compound; case; method; remark; shift in the O K-edge absorption threshold with respect to the same atom without the defect [eV]; ΔE_centroid (O K-edge XAS, relative to the same atom without the defect) [eV]
glassy InGaZnO4; "O atom (neighbours Zn at 1.90 Å (which has 3 O), Zn at 2.00 Å (4 O), In at 2.17 Å (5 O); 2.03 Å from the defect) at an O vacancy (charge +2; the missing O was bonded to 1 In and 3 Zn; nearest metals Zn at 2.2 Å, In at 2.2 Å, Zn at 2.4 Å, Zn at 2.5 Å and Zn at 3.3 Å)"; r2SCAN with half a core hole; "such values missed their lab check; a learned potential made the glass"; -0.03; -0.79